crystal & space group & case & functional & remark & result \\
\hline
ScAg8 & I4/mmm & (110) surface, 12.2 Å film & HISS & - & calculated E$_{gap}$ 0.00 eV \\
tetragonal Sr4Ti2MoRuO12 & I4/mmm & - & DFT-HSE06 & doubtful: the reference from which the result counts may be unsound & mixing energy relative to Sr$_{2}$TiRuO$_{6}$ and Sr$_{2}$TiMoO$_{6}$ in the P4/mmm structure -86.10 meV per atom \\
Y$_{6}$AsSb$_{5}$ & C2/m, #12 & neutral Y$_{\mathrm{Sb}}$ (site 2 of 3), 36-atom cell, chemical potentials of the pure elements & DFT-PBEsol & - & formation enthalpy 4.11 eV \\
MgLa$_{2}$(001) surface & Cmcm, #63 & 8.6-Å-thick slab & DFT-PBEsol & doubtful: the cells may differ in a second way, such as a distortion that only some of them made, so their differences needn't come from the stated change & vacuum work function 3.19 eV \\
HfZr$_{6}$N$_{7}$ & C2/m, #12 & neutral O$_{\mathrm{i}}$, 28-atom cell, chemical potentials of the pure elements & SevenNet-l3i5 (machine-learned potential) & - & formation enthalpy -0.82 eV \\
Sb$_{3}$Se$_{4}$ & C2/m, #12 & sheet, 1-layer & DFT (LDA) & doubtful: the cells may differ in a second way, such as a distortion that only some of them made, so their differences needn't come from the stated change & N(E) within ~0.2 eV of E$_{F}$ 0.221 states/eV per atom \\
Fe$_{3}$PtNi$_{8}$ & P2/m, #10 & neutral V$_{\mathrm{Ni}}$ (site 1 of 5), 24-site supercell & DFT-r2SCAN & - & N(E) within ~0.4 eV of E$_{F}$ 0.569 states/eV per atom; spin polarization around the Fermi energy -50.78 %; total spin moment per cell 30.74 μB; highest spin moment of any atom 3.303 μB \\
ordered Ta$_{0.625}$Nb$_{0.375}$C & P4/mmm, #123 & - & DFT-r2SCAN & - & lattice constant a 6.330 Å; c lattice constant 4.456 Å \\